Computed values

r2SCAN+U gives BiFeSe<sub>3</sub>O<sub>9</sub> (P2<sub>1</sub>2<sub>1</sub>2<sub>1</sub>, orthorhombic) a gap slope with pressure of 22.5 meV/GPa, a calculated gap slope with log volume of -0.99 eV, a calculated least direct gap slope with log volume of -0.65 eV, a log moment slope with log volume of -0.01 and a hydrostatic bulk modulus of 44.2 GPa.